DFT results

crystal	symmetry	system	method	Bader charge of the Bi atom (defect charge +3) [e]	Bader charge of the Bi atom (defect charge +2) [e]	Bader charge of the Bi atom (defect charge +1) [e]
MgZnO2	#26	Bi incorporated on the Zn sublattice (BiZn), an ordered alloy	r²SCAN	2.44	2.06	1.82